r2SCAN+rVV10 run on bare Mo(110) slab, reaction Mo(CO)6 → Mo(CO)5* + CO* at a full inhibitor layer of 3-hexyne (bound by hexyne → C6H9* + ½ H2; 3.3 per nm²), less one molecule per cell,, in-plane cell area 1.54 nm² (remark: not checked against measurements; from a constrained structure, not a true saddle; other bonds change too; the inhibitors move aside, over an unknown barrier; the top may be a constrained point on the way into the layer) finished: energy of the transition state with respect to the separated reactants = -0.55 eV, transition-state energy difference between the inhibited and uninhibited surfaces (inhibited − uninhibited, each at its best site) = 4.76 eV
r2SCAN+rVV10 run on methylated amorphous SiO2 (a model of SiOCH), with 2.8 Si-CH3 and 1.4 OH per nm², carrying the product of Mo(CO)6 → Mo(CO)5* + CO, reaction Mo(CO)5* + H2 → Mo(CO)4(H2)* + CO, in-plane cell area 1.45 nm² (remark: not checked against measurements; one patch of a glass that a learned potential made; the slab may have a lower form) finished: E(adsorbed products) − E(separated reactants) = 0.99 eV, ΔEr for non-interacting reactants going to non-interacting products = 1.22 eV, byproduct desorption energy, E_des = 0.22 eV
transition-state theory on r2SCAN+rVV10 run on bare Cu(111) slab, reaction Ru(acac)2(CO)2 → Ru(acac)(CO)2* + acac* (Ru(acac)2(CO)2 = bis(acetylacetonato)dicarbonylruthenium) at a full inhibitor layer of butanethiol (bound by BuSH → C4H9S* + ½ H2; 6.1 per nm²), 10 Pa gas pressure, 1.48 nm² cell (remark: not checked against measurements; a surface atom is drawn up, over an unknown barrier; from a constrained structure, not a true saddle; its electronic state is in doubt; with estimated vibrations) finished: Arrhenius Ea of the reaction from the adsorbed state at 250 °C = 2.93 eV, log₁₀ of the Arrhenius prefactor for the surface reaction starting from the adsorbed state, in s⁻¹, at 250 °C = 12.8, decadic logarithm of the rate coefficient in s⁻¹ for reaction out of the adsorbed state at 250 °C = -15.4, decadic logarithm of the reaction probability per incident molecule at 250 °C = -31.3
r2SCAN+rVV10 run on TiN(100) (clean surface), reaction Ru(tmm)(CO)3 → Ru(tmm)(CO)2* + CO* (Ru(tmm)(CO)3 = tricarbonyl(trimethylenemethane)ruthenium) at a full inhibitor layer of diethyl disulfide (bound by Et2S2 → 2 C2H5S*; 2.8 per nm²), in-plane cell area 1.78 nm² finished: reacting Ru···C separation at the transition state = 4.14 angstrom, reacting C···Ti separation at the transition state = 2.71 angstrom
rev-vdW-DF2//r2SCAN+rVV10 run on bare amorphous HfO2, reaction [C6H6N]* + Ru(tmm)(CO)3 → [C6H6N]Ru(tmm)(CO)2* + CO (Ru(tmm)(CO)3 = tricarbonyl(trimethylenemethane)ruthenium) at a full inhibitor layer of aniline (bound by aniline → C6H6N* + H*; 1.7 per nm²), 1.19 nm² cell (remark: not checked against measurements; one patch of a glass that a learned potential made) finished: E(adsorbed products) − E(separated reactants) = 1.24 eV, ΔEr for non-interacting reactants going to non-interacting products = 1.14 eV
transition-state theory on HSE06-D3(BJ)//r2SCAN+rVV10 run on amorphous Al₂O₃ bearing 7.2 fluorine atoms per square nanometer, MoCl5 adsorbed, in-plane cell area 1.11 nm² (remark: not checked against measurements; includes a rearrangement of the surface; one patch of a glass that a learned potential made; the adsorbed molecule has a nearly broken bond; the slab has a lower form) finished: kB T² d ln k_des/dT for molecular desorption at 250 °C = 1.69 eV, lg(k_des/s⁻¹), molecular desorption, T = 150 °C = -2.4, lg(k_des/s⁻¹), molecular desorption, T = 250 °C = 1.5, lg(k_des/s⁻¹), molecular desorption, T = 350 °C = 4.1, lg(k_des/s⁻¹), molecular desorption, T = 450 °C = 5.9
transition-state theory on rev-vdW-DF2//r2SCAN+rVV10 run on bare W(110) slab, reaction Al(iBu)3 → C12H26Al* + H* (by C-H scission; Al(iBu)3 = triisobutylaluminium) at a full inhibitor layer of (dimethylamino)trimethylsilane (bound by SiMe3(NMe2) → SiC5H14N* + ½ H2; 2.0 per nm²), 10 Pa gas pressure, 1.48 nm² cell (remark: not checked against measurements; assumes that the H is carried off; the inhibitors move aside, over an unknown barrier; with estimated vibrations) finished: lg(r_net / s⁻¹) per site, competing pathways excluded, T = 150 °C = -12.7, lg(r_net / s⁻¹) per site, competing pathways excluded, T = 250 °C = -11.0, lg(r_net / s⁻¹) per site, competing pathways excluded, T = 350 °C = -9.8
transition-state theory on HSE06-D3(BJ)//r2SCAN+rVV10 run on amorphous WO3 with 4.1 OH per nm² (a model of tungsten's native oxide), carrying the product of O-H* + RuCp2 → O-Ru(C5H5)* + CpH, H2 adsorbed, 10 Pa gas pressure, 1.46 nm² cell (remark: not checked against measurements; one patch of a glass that a learned potential made; the precursor's own reaction is doubtful) finished: log10 of the equilibrium fractional coverage of the molecular (non-dissociated) precursor state at 250 °C, ignoring its reactions = -6.8
transition-state theory on rev-vdW-DF2//r2SCAN+rVV10 run on OH-terminated a-MoO₃ (4.1 OH/nm²) as a model for molybdenum native oxide, reaction Ru(tmm)(CO)3 → Ru(tmm)(CO)2* + CO (Ru(tmm)(CO)3 = tricarbonyl(trimethylenemethane)ruthenium) at a full inhibitor layer of acetic acid (bound by AcOH + OH* → C2H3O2* + H2O; 4.1 per nm²), 10 Pa gas pressure, 1.46 nm² cell (remark: not checked against measurements; a structure isn't fully relaxed; from a constrained structure, not a true saddle; one patch of a glass that a learned potential made; the reference layer relaxed to a lower form; with estimated vibrations) finished: lg(r_net / s⁻¹) per site, competing pathways excluded, T = 250 °C = -12.2, lg(r_net / s⁻¹) per site, competing pathways excluded, T = 350 °C = -10.2
transition-state theory on r2SCAN+rVV10 run on bare Ru(0001), reaction Ru(tmm)(CO)3 → Ru(tmm)(CO)2* + CO* (Ru(tmm)(CO)3 = tricarbonyl(trimethylenemethane)ruthenium) at a full inhibitor layer of octylphosphonic acid (bound by OctPO3H2 → PC8H18O3* + ½ H2; 5.7 per nm²), 1.57 nm² cell, gas at 10 Pa (remark: not checked against measurements; a surface atom is drawn up, over an unknown barrier; an inhibitor lifts off the surface, over an unknown barrier; from a constrained structure, not a true saddle; includes a rearrangement of the surface; other bonds change too; the top may be a constrained point on the way into the layer; with estimated vibrations) finished: log₁₀ of the Arrhenius prefactor for the surface reaction starting from the adsorbed state, in s⁻¹, at 250 °C = 12.5, decadic logarithm of the rate coefficient in s⁻¹ for reaction out of the adsorbed state at 250 °C = -64.3
optB88-vdW//r2SCAN+rVV10 run on disordered RuO2 layer on Ru(0001), with 3.8 OH per nm² (a model of ruthenium's native oxide), carrying the product of O-H* + MoOF4 → O-MoOF3* + HF, H2 adsorbed, 1.57 nm² cell (remark: not checked against measurements; its electronic state is in doubt; one patch of a glass that a learned potential made) finished: energy of molecular adsorption, with negative values meaning bound = -0.12 eV
transition-state theory on optB88-vdW//r2SCAN+rVV10 run on hydroxylated w-ZnO(0001) with 5.6 bridging OH nm⁻², reaction [C4H9S]* + HfCl4 → Cl* + [C4H9S]HfCl3* at a full inhibitor layer of butanethiol (bound by BuSH + OH* → C4H9S* + H2O; 5.5 per nm²), 10 Pa gas pressure, 1.44 nm² cell (remark: not checked against measurements; from a constrained structure, not a true saddle; in the adsorbed product the ligand only bridges to the surface; other bonds change too; the polar slab has an unscreened field; the top may be a constrained point on the way into the layer; the top of the way in, as none of the reaction's own was located; with estimated vibrations) finished: decadic logarithm of the reverse reaction rate constant, k in s⁻¹, at 250 °C = 1.2
rev-vdW-DF2//r2SCAN+rVV10 run on (0001) surface of β-Si₃N₄ bearing 6.0 Si-H bonds and 6.0 NH groups per square nanometer, reaction N-H* + Ru(EtCp)2 → N-Ru(EtCp)* + EtCpH (Ru(EtCp)2 = bis(ethylcyclopentadienyl)ruthenium), in-plane cell area 1.50 nm² (remark: not checked against measurements; other bonds change too) finished: ΔEr for non-interacting reactants going to non-interacting products = 1.42 eV
rev-vdW-DF2//r2SCAN+rVV10 run on amorphous InGaZnO₄ surface with an OH density of 6.9 nm⁻², reaction O-H* + Ru(EtCp)2 → O-Ru(EtCp)* + EtCpH (Ru(EtCp)2 = bis(ethylcyclopentadienyl)ruthenium) at a full inhibitor layer of aniline (bound by aniline + OH* → C6H6N* + H2O; 4.3 per nm²), less one molecule per cell,, in-plane cell area 1.16 nm² (remark: not checked against measurements; a spectator ligand has slipped on or left its metal; from a constrained structure, not a true saddle; one patch of a glass that a learned potential made; the slab has a lower form) finished: energy of the transition state with respect to the separated reactants = 2.68 eV, transition-state energy difference between the inhibited and uninhibited surfaces (inhibited − uninhibited, each at its best site) = 1.96 eV
r2SCAN+rVV10 run on pristine cubic TaN(100), distorted, inhibitor layer of aniline (bound by aniline → C6H6N* + ½ H2), in-plane cell area 1.54 nm² (remark: this method missed its lab check on layers' densities and losses; its electronic state is in doubt) finished: θ_sat, until sites run out or further molecules gain over 1.3 eV less than the first = 3.9 molecules per nm²
r2SCAN+rVV10 run on bare TiC(100), reaction Ru(tmm)(CO)3 → Ru(tmm)(CO)2* + CO* (Ru(tmm)(CO)3 = tricarbonyl(trimethylenemethane)ruthenium) at a full inhibitor layer of butanethiol (bound by BuSH → C4H9S* + H*; 2.5 per nm²), 1.21 nm² cell (remark: not checked against measurements) finished: E(adsorbed products) − E(separated reactants) = -0.53 eV